First-principles data

formula	case	functional	result
gaseous ZnEt2(NH3)	name: amminediethylzinc	ωB97M-V//ωB97X-D3(BJ)	C 2p contribution to the orbital from which the electron is removed in vertical ionisation 79 %; H 1s contribution to the orbital from which the electron is removed in vertical ionisation 10 %; C 2s contribution to the orbital from which the electron is removed in vertical ionisation 6 %; vacated-MO fraction outside the free atoms' occupied AO shells (vertical ionization) 4 %; rms radius of the hole orbital for vertical ionization 2.3 angstrom
gaseous GeCl3(acac)	name: (acetylacetonato)trichlorogermane	ωB97M-V//ωB97X-D3(BJ)	C 2p contribution to the orbital from which the electron is removed in vertical ionisation 59 %; O 2p contribution to the orbital from which the electron is removed in vertical ionisation 31 %; Cl 3p contribution to the orbital from which the electron is removed in vertical ionisation 5 %; rms radius of the hole orbital for vertical ionization 1.9 angstrom
gaseous AlMe2(O2CH)	name: (formato)dimethylaluminium	ωB97M-V//ωB97X-D3(BJ)	C 2p contribution to the orbital from which the electron is removed in vertical ionisation 78 %; Al 3p contribution to the orbital from which the electron is removed in vertical ionisation 9 %; H 1s contribution to the orbital from which the electron is removed in vertical ionisation 6 %; C 2s contribution to the orbital from which the electron is removed in vertical ionisation 4 %; rms radius of the hole orbital for vertical ionization 1.9 angstrom
gaseous V(O)Me3	name: trimethyloxovanadium	ωB97M-V//ωB97X-D3(BJ)	C 2p contribution to the orbital from which the electron is removed in vertical ionisation 60 %; V 3d contribution to the orbital from which the electron is removed in vertical ionisation 28 %; rms radius of the hole orbital for vertical ionization 1.5 angstrom
gaseous AgCp	name: (cyclopentadienyl)silver	ωB97M-V//ωB97X-D3(BJ)	C 2p contribution to the orbital from which the electron is removed in vertical ionisation 97 %; rms radius of the hole orbital for vertical ionization 1.8 angstrom
gaseous CuCp(py)	name: (cyclopentadienyl)(pyridine)copper	ωB97M-V//ωB97X-D3(BJ)	C 2p contribution to the orbital from which the electron is removed in vertical ionisation 70 %; Cu 3d contribution to the orbital from which the electron is removed in vertical ionisation 28 %; rms radius of the hole orbital for vertical ionization 1.9 angstrom
gaseous GaMe2(iBu)	name: isobutyldimethylgallium	ωB97M-V//ωB97X-D3(BJ)	C 2p contribution to the orbital from which the electron is removed in vertical ionisation 76 %; Ga 4p contribution to the orbital from which the electron is removed in vertical ionisation 10 %; H 1s contribution to the orbital from which the electron is removed in vertical ionisation 8 %; C 2s contribution to the orbital from which the electron is removed in vertical ionisation 4 %; rms radius of the hole orbital for vertical ionization 2.1 angstrom
gaseous TiCp2Cl2	name: dichlorobis(cyclopentadienyl)titanium	ωB97M-V//ωB97X-D3(BJ)	C 2p contribution to the orbital from which the electron is removed in vertical ionisation 61 %; Cl 3p contribution to the orbital from which the electron is removed in vertical ionisation 28 %; Ti 3d contribution to the orbital from which the electron is removed in vertical ionisation 9 %; rms radius of the hole orbital for vertical ionization 2.5 angstrom